DFT results

BN, two-dimensional (2D) nanosheet, strained +1.6% along both in-plane axes by GGA-PBE => EA 1.32 eV
rhombohedral Sn2Si3C4Ge in R3m by LDA => volume per atom 14.4 Å³ per atom
tetragonal Al3As2Sb in I-4m2 by r2SCAN+D3(BJ) (remark: doubtful) => me* 0.35 m_0
trigonal Cu2NiCo in P3m1, ε_biax = -2% in the (0001) plane by GGA-PBE => a 2.465 Å, c-axis lattice parameter 8.451 Å, density ρ 9.141 g/cm^3, average nearest-neighbor distance ⟨dNN⟩ 2.463 Å, minimum distance from Ni to its nearest neighbors 2.462 Å, maximum first-shell bond length around nickel 2.562 Å
MoS2, two-dimensional (2D) nanosheet, uniaxially strained by +1% along a shortest lattice vector by GGA-PBE => ionization potential 5.91 eV
FeTaS4 in P-6m2, +4.5% biaxial strain in the (0001) plane by WC => calculated band gap Eg 0.00 eV
WMoN2 in P3m1, +1.5% uniaxial strain along [0001] by MACE-MPA-0 (machine-learned potential) (remark: without LO-TO splitting) => highest Γ-point phonon frequency 523 1/cm
monoclinic NiPdPt2Si4 in Pm by r²SCAN => enthalpy of formation -0.59 eV atom⁻¹